Simulation summary

Ga₄AlN₃P₂ (100) (space group C2, #5), 3.8 Å thick | DFT-r2SCAN | ionization potential 4.91 eV
NaZnSO₄F (space group C2/c, #15), Cl_O defect (site 2 of 2), 1 out of 16 | DFT-r2SCAN | total magnetic moment per cell 1 μ_B | maximum local spin moment 0.208 μ_B
KLi2As (space group Pmmn), Mn substituting for Li, 1 in 32 | r2SCAN+rVV10 (remark: doubtful: it includes the strain energy of another functional's geometry) | substitution energy 1.49 eV
MgZrSi₂O₇ (space group C2, #5), Cuᵢ× defect, 33 atoms per supercell | MS2 | total magnetic moment per cell 1 μ_B | maximum local spin moment 0.645 μ_B
Hf₃MoS₄Te₂Se₂ (space group Cm, #8) | PET-MAD-S 1.6 (machine-learned potential) | formation energy per atom -1.21 eV per atom
chalcopyrite CdSiAs₂ | GLLB-SC | CBM effective mass 0.07 m₀
Sr6Sn2O (space group P21/c), neutral Sr vacancy (site 3 of 3), 36-atom cell | DFT-PBEsol (remark: doubtful: the run may have ended in a false, metastable or unconverged electronic or spin state) | total magnetic moment per cell 0.000 μ_B | maximum local spin moment 0.030 μ_B
Sr₃AuSn₃ (space group P1̄, #2), V_Sn× defect (next to 1 Au and 1 Sn), 28 atoms per supercell | r2SCAN+D3(BJ) | mean density of states in a window of roughly ±0.4 eV centred on E_F 0.302 states/eV per atom